Simulation summary

| compound | system | method | remark | result |
|---|---|---|---|---|
| fluorinated MgO(111) with 13.1 bridging F per nm² and 1.1 adsorbed HF per nm² | 0.92 nm² slab cell | r2SCAN+rVV10 | - | avg. Bader partial charge, added H on 1 F 0.73 e; mean H-F bond length for added H bonded to 1 F 0.927 Å |
| initially unpassivated, dimerized silicon (100) in the buckled p(2×2) structure, after adsorbing 0.8 sulfur atoms per nm² | 1.18 nm² slab cell | r2SCAN+rVV10 | - | avg. Bader partial charge, added S on 2 Si -1.26 e; mean S-Si bond length for added S bonded to 2 Si 2.169 Å |
| initially bare tetragonal SrTiO3(001), TiO2-ended, after replacing 14.9 O per nm² by S | 1.21 nm² slab cell | r2SCAN+rVV10 | a rebuilt layer, which a real surface needn't reach | mean Bader atomic charge of added S coordinated to 2 Sr and 1 Ti -1.17 e; mean S-Sr bond length for added S bonded to 2 Sr and 1 Ti 2.991 Å; mean S-Ti bond length for added S bonded to 2 Sr and 1 Ti 2.248 Å |